Calculated properties

RPBE gives the C-decorated hcp Ru (8 -9 1 5)/(4 -3 -1 -15) 86° asymmetric GB (lowest arrangement found, 7.72 solute atoms per nm²) (remark: not checked against measurements; the solute changed the boundary's structure; a lower structure may exist) an average segregation energy per solute atom (reference: most stable site in bulk Ru, negative if bound) of -1.19 eV.